Calculated properties

[DFT-r2SCAN] Ca4GdO(BO3)3 in Cm: net moment = 0.00 μB/atom
[r²SCAN+U] 6H-B Ba₃NiSb₂O₉: net moment = 0.00 μB/atom
[r²SCAN+rVV10] Cs₂ZnVS₄ in #70: net moment = 0.00 μB/atom
[r²SCAN+U] RbLiPuCl₅ in #15: net moment = 0.62 μB/atom
[DFT-r2SCAN] Ba₅AgAu in #11: net moment = 0.05 μB/atom
[r²SCAN+U] Ba₂FeV₂O₉ in #11: net moment = 0.29 μB/atom
[DFT-r2SCAN] Cr3C2 in Cmcm: net moment = 0.00 μB/atom
[DFT-r2SCAN] Ba₂AuIn₃ in #8: net moment = 0.05 μB/atom
[r²SCAN+U] SrV3(BO3)4 in P1: net moment = 0.25 μB/atom
[DFT-r2SCAN] Cr₂MnRuN in #38: net moment = 0.00 μB/atom
[DFT-r2SCAN] Sr₂ZnScO₅ in #36: net moment = 0.11 μB/atom
[DFT-r2SCAN] Nb₃V₃Pt₂ in #155: net moment = 0.10 μB/atom
[r²SCAN+U] CuFeIrO6 in C2/c: net moment = 0.00 μB/atom
[r²SCAN+rVV10] NpHIBr in #160: net moment = 0.00 μB/atom
[DFT-r2SCAN] SrNi₃ in #59: net moment = 0.30 μB/atom
[DFT-r2SCAN] RbBeMnS₃ in #63: net moment = 0.00 μB/atom
[r²SCAN+U] Mn₃O₂F₆ in #2: net moment = 1.00 μB/atom
[DFT-r2SCAN] Mn₇Fe in #225: net moment = 1.37 μB/atom
[DFT-r2SCAN] Mn3PaSe6 in R3: net moment = 1.40 μB/atom
[DFT-r2SCAN] Fe₂Ni₉Ag in #123: net moment = 1.03 μB/atom
[DFT-r2SCAN] Ca₃UZr₂N₆ in #12: net moment = 0.08 μB/atom
[DFT-r2SCAN] ZnPdScO₄ in #15: net moment = 0.00 μB/atom
[r²SCAN+rVV10] RbCuRhCl6 in C2: net moment = 0.11 μB/atom
[DFT-r2SCAN] Mn₂FeRu in #139: net moment = 0.00 μB/atom
[DFT-r2SCAN] CaNbO₃ in #161: net moment = 0.04 μB/atom
[DFT-r2SCAN] Ba₆Ge₂Bi in #71: net moment = 0.09 μB/atom
[DFT-r2SCAN] Li₃Sr₂US₆ in #12: net moment = 0.00 μB/atom
[r²SCAN+U+rVV10] RbCu2NiCl8 in P-3: net moment = 0.08 μB/atom
[DFT-r2SCAN] Hf₄MnPd in #123: net moment = 0.62 μB/atom
[DFT-r2SCAN] GdPt₂InSi in #129: net moment = 0.00 μB/atom
[DFT-r2SCAN] Co7Ge3 in C2/m: net moment = 1.00 μB/atom
[DFT-r2SCAN] CoRh₂IrAl₄ in #166: net moment = 0.00 μB/atom